DFT results

## Al2BP3 (#44), (100) face, 3.6 Å film
LDA results
electron affinity (EA): 4.12 eV

## ordered WSe0.5Te1.5 (#26), two-dimensional structure, 2 layers
rVV10 results
remark: doubtful
electron affinity (EA): 3.69 eV

## ScAgP2Se6 (#163), two-dimensional structure, 1 layer
TASK results
electron affinity (EA): 3.53 eV

## GaAl4AsSb4 (#160), (11-20) face, 4.3 Å film
PBEsol+D3(BJ) results
electron affinity (EA): 3.57 eV

## Hg3STe2 (#44), (100) face, 11.2 Å film
vdW-DF-cx results
electron affinity (EA): 4.72 eV

## Ge2O3 (#148), two-dimensional structure, 1 layer
HSE06 results
electron affinity (EA): 1.63 eV

## LiBaBi (P63/mmc), (11-20) surface, 5.0 Å film
r2SCAN results
electron affinity (EA): 2.01 eV

## InAl4As4Sb (#160), (11-20) face, 4.1 Å film
LDA results
electron affinity (EA): 3.78 eV